Formula, Space group, Case, Functional, Remark, Result, experiment
Ag-Zn-Al compound Ag₂Zn₅Al, Pbam, -, WC, -, D(E) averaged from about 0.4 eV below to about 0.4 eV above EF 0.273 states/eV per atom, -
Rh-Ni-Ti-Al compound RhNiTi₂Al₄, Imm2, -, HSE06, -, D(E) averaged from about 0.4 eV below to about 0.4 eV above EF 0.427 states/eV per atom, -
Ni-Ag-Sn-Bi compound Ni₃Ag₆Sn₂Bi, P3m1, -, HSE06, -, D(E) averaged from about 0.4 eV below to about 0.4 eV above EF 0.283 states/eV per atom, -
pyrite-type MnTe2, Pa-3, -, LDA, -, D(E) averaged from about 0.4 eV below to about 0.4 eV above EF 0.862 states/eV per atom; maximum local spin moment 4.047 μ_B, "ordered moment 5 μB (cubic, for Mn, 4.2 K)"
nickel aluminum chloride NiAlCl₆, C2/m, +1.5% equibiaxial strain in (100), optPBE-vdW, -, D(E) averaged from about 0.4 eV below to about 0.4 eV above EF 0.329 states/eV per atom; spin polarization P close to the Fermi level 79.21 %; maximum local spin moment 0.675 μ_B, -
Mg-Y-Zn-Cd compound MgY₂Zn₂Cd₂, P-1, "ordered, space group P-1, 29% unlike pairs", HSE06, -, D(E) averaged from about 0.4 eV below to about 0.4 eV above EF 0.482 states/eV per atom, -
MoWCoNi₂Si₄, C2, "ordered, space group C2, 100% unlike pairs", r²SCAN+rVV10, -, D(E) averaged from about 0.4 eV below to about 0.4 eV above EF 0.452 states/eV per atom; total-energy difference E − E(ordered Cm) -0.815 meV/atom, -
Pt₅S₃Se₆Te, P3m1, -, N12, -, D(E) averaged from about 0.4 eV below to about 0.4 eV above EF 0.295 states/eV per atom, -
Zr-Ti-Co-Cu compound Zr₂TiCo₃Cu₆, Fmmm, +1.6% equibiaxial strain in (001), PBEsol, -, D(E) averaged from about 0.4 eV below to about 0.4 eV above EF 0.370 states/eV per atom; strain energy 5.087 meV/atom; mean in-plane stress (negative in compression) 4.003 GPa, -
VCrB2, Cm, -, rSCAN, -, D(E) averaged from about 0.4 eV below to about 0.4 eV above EF 0.520 states/eV per atom, -
hafnium cadmium carbide Hf₄CdC₃, P6₃/mmc, -, PBEsol, -, D(E) averaged from about 0.4 eV below to about 0.4 eV above EF 0.304 states/eV per atom, -
Hf₄CP, I4₁md, -, optB86b-vdW, -, D(E) averaged from about 0.4 eV below to about 0.4 eV above EF 0.467 states/eV per atom, -
Sn₂Cd₆Se₆TeS, Imm2, -, r²SCAN, -, D(E) averaged from about 0.4 eV below to about 0.4 eV above EF 0.132 states/eV per atom, -
Hf-Mn-Ni compound HfMn₂Ni₉, I4/mmm, "ordered, space group I4/mmm, 56% unlike pairs", r²SCAN+rVV10, -, D(E) averaged from about 0.4 eV below to about 0.4 eV above EF 0.596 states/eV per atom; spin polarization P close to the Fermi level -29.80 %; maximum local spin moment 3.725 μ_B, -
molybdenum vanadium telluride Mo₂VTe₄, P-1, with the lattice vectors of Ti₂VTe₄, r²SCAN, "doubtful: the cells may be in different spin or electronic states, so their differences needn't come from the stated change", D(E) averaged from about 0.4 eV below to about 0.4 eV above EF 0.401 states/eV per atom; spin polarization P close to the Fermi level 6.19 %; maximum local spin moment 2.600 μ_B, -
barium gold zinc phosphide Ba₃Au₂Zn₂P₄, P-3m1, 8 GPa, HSE06, -, D(E) averaged from about 0.4 eV below to about 0.4 eV above EF 0.101 states/eV per atom, -
La₂Co₂SiGeP₂, P2₁/m, ↑↓↑↓ spin stacking of (010) planes, PBEsol, -, D(E) averaged from about 0.4 eV below to about 0.4 eV above EF 0.622 states/eV per atom; maximum local spin moment 0.000 μ_B; total energy with respect to the ferromagnetically initialised solution 0.03 meV per Co atom, -
Li-Mn-Au compound LiMnAu₂, Fm-3m, all spins aligned parallel, BEEF-vdW, -, D(E) averaged from about 0.4 eV below to about 0.4 eV above EF 0.457 states/eV per atom; spin polarization P close to the Fermi level -48.61 %; maximum local spin moment 4.041 μ_B, -
Zr-Ti-Pd compound Zr₃TiPd₁₂, P-3m1, -, r²SCAN+D3(BJ)-ATM, -, D(E) averaged from about 0.4 eV below to about 0.4 eV above EF 0.252 states/eV per atom, -
ruthenium iridium oxide RuIr₃O₈, Immm, -, LDA, -, D(E) averaged from about 0.4 eV below to about 0.4 eV above EF 0.482 states/eV per atom, -
Ni-Ag-Au compound Ni₈AgAu₃, P-6m2, -, PBEsol, -, D(E) averaged from about 0.4 eV below to about 0.4 eV above EF 1.713 states/eV per atom; spin polarization P close to the Fermi level -45.55 %; maximum local spin moment 0.444 μ_B, -
U2Cr3Si, P63/mmc, -, rev-vdW-DF2, -, D(E) averaged from about 0.4 eV below to about 0.4 eV above EF 1.532 states/eV per atom, -
HfPtMn, I4mm, -, PBEsol+SOC, -, D(E) averaged from about 0.4 eV below to about 0.4 eV above EF 0.682 states/eV per atom; maximum local spin moment 3.185 μ_B; largest magnitude of the atomic orbital moment μL 0.039 μ_B, -
U-Cu-Bi compound U₂Cu₄Bi₅, I4/mmm, -, PBEsol+D3(BJ), not the ground state, D(E) averaged from about 0.4 eV below to about 0.4 eV above EF 1.323 states/eV per atom; spin polarization P close to the Fermi level 68.91 %; maximum local spin moment 1.977 μ_B, -